GeSb2SeTe3, freestanding sheet | LDA (remark: doubtful: the k-points may have missed a band edge, or a crossing of bands) | ionization energy 5.25 eV
WSeTe, freestanding sheet | HSE06 (remark: doubtful) | ionization energy 4.95 eV
GeSb2STe3, freestanding sheet, uniaxial ΔL/L0 = +1.5% along the in-plane direction orthogonal to a shortest lattice vector | r²SCAN (remark: doubtful) | ionization energy 5.10 eV
Bi5SbSe9, freestanding sheet | LAK (remark: doubtful) | ionization energy 5.87 eV
InGaSSe, sheet, +1% uniaxial strain along a shortest lattice vector | PBEsol+D3(BJ) (remark: doubtful) | ionization energy 5.70 eV
SnBiSbTe4, sheet, +3% biaxial strain in its plane | r²SCAN (remark: doubtful) | ionization energy 5.39 eV
CdBiSe2Cl, sheet | WC | ionization energy 5.61 eV
ScSbSeTe2, freestanding sheet | WC (remark: doubtful) | ionization energy 5.69 eV